compound & system & method & remark & result \\
\hline
regular Si-O bond near the interface of SiO$_{2}$ on GaN(1$\bar{1}$00) & 1.3 Å into the amorphous SiO2 from interface 1, total charge 0, reaction: among the atoms of Si-O + a free H atom, a step that forms O-H & HISS + transition-state theory with a kT/h prefactor & one path at one site in one model; a more direct path may be much lower; not checked against measurements & log10 of the ZPE-corrected forward rate constant in s⁻¹ at 125 °C -4.8; log10 of the ZPE-corrected forward rate constant in s⁻¹ at 400 °C 2.7 \\
a Ge dangling bond (backed by two O and one Ge) near the interface of GeO2 on Ge(001) (model 2) & 1.1 Å into the amorphous GeO2 from interface 1, total charge 0, reaction: Ge-H → bare Ge + H on a nearby anion & r2SCAN + transition-state theory with a kT/h prefactor & one path at one site in one model; not checked against measurements & log10 of the ZPE-corrected forward rate constant in s⁻¹ at 125 °C 0.6; log10 of the ZPE-corrected forward rate constant in s⁻¹ at 400 °C 5.9 \\
Si(110) topped by SiO$_{2}$ and then HfO$_{2}$ & Si dangling bond (backed by three Si, a centre of the Pb family) near the interface, 0.6 Å into the Si from interface 4, the lower (110) face of Si against SiO2, total charge 0, reaction: Si• + H2 → Si-H + H & HSE06 + transition-state theory with a kT/h prefactor & one path at one site in one model; the released atom ends up bonded, not free; this method missed its lab check & log10 of the ZPE-corrected forward rate constant in s⁻¹ at 125 °C 2.1; log10 of the ZPE-corrected forward rate constant in s⁻¹ at 400 °C 6.7; base-10 logarithm of the reverse rate constant (s⁻¹) including zero-point energy at 125 °C 2.9; base-10 logarithm of the reverse rate constant (s⁻¹) including zero-point energy at 400 °C 7.2 \\
O vacancy near the interface of m-HfO$_{2}$(001) on a-SiO$_{2}$ & 6.0 Å into the amorphous SiO2 from interface 1, total charge 0, reaction: Si-Si + HF → Si-F + H-Si & HSE06 + transition-state theory with a kT/h prefactor & one path at one site in one model; not checked against measurements & log10 of the ZPE-corrected forward rate constant in s⁻¹ at 125 °C -9.5; log10 of the ZPE-corrected forward rate constant in s⁻¹ at 400 °C -0.1; base-10 logarithm of the reverse rate constant (s⁻¹) including zero-point energy at 125 °C -21.9; base-10 logarithm of the reverse rate constant (s⁻¹) including zero-point energy at 400 °C -7.4 \\
model 3 of the SiO$_{2}$/Si(001) interface & Si dangling bond (backed by three Si, a centre of the Pb family) near the interface, 0.9 Å into the Si from interface 1, total charge 0, reaction: Si-H + HCl → Si-Cl + H2 & HSE06 + transition-state theory with a kT/h prefactor & one path at one site in one model; not checked against measurements & log10 of the ZPE-corrected forward rate constant in s⁻¹ at 125 °C 1.7; log10 of the ZPE-corrected forward rate constant in s⁻¹ at 400 °C 6.5; base-10 logarithm of the reverse rate constant (s⁻¹) including zero-point energy at 125 °C -8.0; base-10 logarithm of the reverse rate constant (s⁻¹) including zero-point energy at 400 °C 0.8 \\
ordinary O atom close to the interface between amorphous Al$_{2}$O$_{3}$ and the underlying ZnO(11$\bar{2}$0) & 5.3 Å into the amorphous Al2O3 from interface 2, total charge +1, reaction: among the atoms of O-H, a step that breaks O-Al, Al-O, Al-O, Al-O and O-H and forms O-H, Al-O, Al-O, Al-O, Al-O and Al-O & HSE06 + transition-state theory with a kT/h prefactor & one path at one site in one model; a more direct path may be much lower; HSE06 and r2SCAN have different tops; not checked against measurements & log10 of the ZPE-corrected forward rate constant in s⁻¹ at 125 °C -2.4; log10 of the ZPE-corrected forward rate constant in s⁻¹ at 400 °C 4.1 \\
O dangling bond (backed by three Hf) near the interface of amorphous HfO$_{2}$ on monolayer WS$_{2}$ & 1.8 Å into the amorphous HfO2 from interface 1, total charge 0, reaction: O-H → bare O + H on a nearby anion & r2SCAN+rVV10 + transition-state theory with a kT/h prefactor & one path at one site in one model; not checked against measurements & log10 of the ZPE-corrected forward rate constant in s⁻¹ at 125 °C 6.0; log10 of the ZPE-corrected forward rate constant in s⁻¹ at 400 °C 9.0; base-10 logarithm of the reverse rate constant (s⁻¹) including zero-point energy at 125 °C 0.4; base-10 logarithm of the reverse rate constant (s⁻¹) including zero-point energy at 400 °C 5.7 \\
an O vacancy near the interface of amorphous Al2O3 on β-Ga2O3(-201) & 3.3 Å into the β-Ga2O3 from interface 1, total charge +2, reaction: H in the O vacancy + H on a nearby anion → the vacancy + H2 & HSE06 + transition-state theory with a kT/h prefactor & one path at one site in one model; not checked against measurements & log10 of the ZPE-corrected forward rate constant in s⁻¹ at 125 °C -6.6; log10 of the ZPE-corrected forward rate constant in s⁻¹ at 400 °C 1.6; base-10 logarithm of the reverse rate constant (s⁻¹) including zero-point energy at 125 °C 0.7; base-10 logarithm of the reverse rate constant (s⁻¹) including zero-point energy at 400 °C 5.9 \\
intact C-O bond near the SiO$_{2}$/4H-SiC interface on the (1$\bar{1}$00) face & 0.4 Å into the amorphous SiO2 from interface 1, total charge 0, reaction: C-O + H2O → C-OH + H-O & r2SCAN + transition-state theory with a kT/h prefactor & one path at one site in one model; may include a change elsewhere in the stack; the reactants have a lower arrangement; not checked against measurements & log10 of the ZPE-corrected forward rate constant in s⁻¹ at 125 °C -9.7; log10 of the ZPE-corrected forward rate constant in s⁻¹ at 400 °C -0.3 \\
near-interfacial O vacancy in the Al$_{2}$O$_{3}$/In$_{0.5}$Ga$_{0.5}$As(001) heterostructure (As-terminated substrate) & 5.2 Å into the amorphous Al2O3 from interface 1, the upper As-terminated (001) face of In0.5Ga0.5As against Al2O3, total charge 0, reaction: the O vacancy + H2 → 2 H on its cations & r2SCAN + transition-state theory with a kT/h prefactor & one path at one site in one model; not checked against measurements & log10 of the ZPE-corrected forward rate constant in s⁻¹ at 125 °C 7.8; log10 of the ZPE-corrected forward rate constant in s⁻¹ at 400 °C 10.1; base-10 logarithm of the reverse rate constant (s⁻¹) including zero-point energy at 125 °C -10.3; base-10 logarithm of the reverse rate constant (s⁻¹) including zero-point energy at 400 °C -0.6 \\
a Ge dangling bond (backed by two Si and one Ge) near the interface of SiO2 on relaxed Si0.5Ge0.5(001) & 0.9 Å into the Si0.5Ge0.5 from interface 1, total charge 0, reaction: Ge-H + H′2 → Ge-H′ + HH′ & r2SCAN+rVV10 + transition-state theory with a kT/h prefactor & one path at one site in one model; HSE06 and r2SCAN have different tops; the same calculation in HSE06 missed its lab check & log10 of the ZPE-corrected forward rate constant in s⁻¹ at 125 °C -29.1; log10 of the ZPE-corrected forward rate constant in s⁻¹ at 400 °C -11.7; base-10 logarithm of the reverse rate constant (s⁻¹) including zero-point energy at 125 °C -29.1; base-10 logarithm of the reverse rate constant (s⁻¹) including zero-point energy at 400 °C -11.7 \\
oxygen vacancy near the SiO$_{2}$/Ge(001) interface & 0.5 Å into the amorphous SiO2 from interface 1, total charge 0, reaction: Si-Ge + H2O → Si-OH + H-Ge & r2SCAN + transition-state theory with a kT/h prefactor & one path at one site in one model; may include a change elsewhere in the stack; more than one step, with one saddle converged; not checked against measurements & log10 of the ZPE-corrected forward rate constant in s⁻¹ at 125 °C 0.7; log10 of the ZPE-corrected forward rate constant in s⁻¹ at 400 °C 5.9; base-10 logarithm of the reverse rate constant (s⁻¹) including zero-point energy at 125 °C -4.4; base-10 logarithm of the reverse rate constant (s⁻¹) including zero-point energy at 400 °C 2.9 \\